First-principles data

At the HSE level, a neutral cobalt interstitial defect (Coᵢ) in B1 indium mononitride (periodic cell with 32 atoms) (remark: doubtful: the moment doesn't fit the electron count, so bands are partly filled on this k-mesh) shows a net spin moment of the cell of 1.25 μB and a largest spin moment on one atom of 1.421 μB.